Calculated properties

crystal	system	functional	remark	log10 of the number of reactions per bond per second at 400 °C when equilibrated with the gas at 1 bar	log10 of the number of reactions per bond per second at 900 °C when equilibrated with the gas at 1 bar
a-Si:H (10% H, H12Si108 cell)	reaction Si-H + HF → Si-F + H2 of one molecule with one Si-H bond, at one 1.5 Å bond picked for a low product, with the attacked Si bonded to 1 H and 3 Si, and the leaving H to 1 Si	transition-state theory on r²SCAN+rVV10	not checked against measurements; a learned potential made the glass; some cells of the glass have a lower form; no tunnelling or back reaction	-1.7	1.8